Computed values

1. DyBi2O4Cl (P4/mmm, tetragonal), CB electrons: r²SCAN + spin-orbit coupling thermopower S with 1e+18 carriers/cm³ at 900 K -494 μV/K, thermopower S with 1e+19 carriers/cm³ at 900 K -299 μV/K, thermopower S with 1e+20 carriers/cm³ at 900 K -127 μV/K